Q: What does LDA (VWN) give for ScSbSe2Te (R3m)?
A: The m_h* (harmonic average over directions) is 0.786 mₑ.

Q: What does GFN1-xTB (tight binding) give for Ti3GeO8 (Cmmm, No. 65) (+2.4% biaxial strain in the (010) plane, other dimensions held)?
A: The m_h* (harmonic average over directions) is 0.988 mₑ, the strain energy is 13.76 meV atom⁻¹ and the mean in-plane stress (negative in compression) is 9.320 GPa.

Q: What does PBE+D3(BJ) give for CsLuS2O8 (C2/m) (+0.5% biaxial strain in the (100) plane) (remark: doubtful)?
A: The m_h* (harmonic average over directions) is 4.038 mₑ.

Task: estimate the r2SCAN result for SnGeTi2O8 (P3, No. 143) (at 6 GPa).
Answer: m_h* (harmonic average over directions) 2.869 mₑ